{"compound": "GaAlP2", "space_group": "R-3m", "system": "(11-20) surface, 3.8 Å film", "method": "r2SCAN+rVV10", "ionization energy [eV]": 5.27}
{"compound": "RbCrVCl6", "system": "(11-20)-cut slab, slab thickness of about 9 Å", "method": "r2SCAN", "ionization energy [eV]": 5.36}
{"compound": "In3Ga2As3Sb2", "space_group": "Imm2", "system": "(100) surface plane, thickness t = 6.5 Å", "method": "r2SCAN", "ionization energy [eV]": 4.75}
{"compound": "ytterbium(II) bromide", "space_group": "Pbcn", "system": "(001) surface plane, thickness t = 10.8 Å", "method": "HSE12s", "ionization energy [eV]": 6.68}
{"compound": "KTlCl4", "space_group": "I41/a", "system": "(001) surface plane, thickness t = 15.1 Å", "method": "PBEsol", "ionization energy [eV]": 7.66}
{"compound": "Y2OBr2", "space_group": "C2/m", "system": "two-dimensional crystal, 2 layers thick", "method": "HSE06+D3(BJ)", "remark": "doubtful: this k-mesh is coarse for a metal", "ionization energy [eV]": 4.43}
{"compound": "ScInS3", "space_group": "P21/m", "system": "two-dimensional crystal, layer count 1", "method": "r2SCAN+D3(BJ)", "ionization energy [eV]": 6.79}
{"compound": "Cs2Cd2OSe2", "space_group": "C2/m", "system": "(010) surface plane, thickness t = 10.8 Å", "method": "HISS+SOC", "ionization energy [eV]": 5.20}